Calculations on an O atom (bonded to 4 In; 3.71 Å from the defect) at interstitial H (charge +1; as a hydroxyl; nearest metals In at 2.6 Å, Zn at 2.7 Å, In at 2.8 Å, Ga at 3.0 Å and In at 3.1 Å) in low-density a-InGaZnO₄ (ρ = 5.53 g/cm³) with HSE06 on r2SCAN geometries (remark: such values missed their lab check; a learned potential made the glass) yield a ¹⁷O NMR quadrupolar coupling parameter C_Q of 1.64 MHz.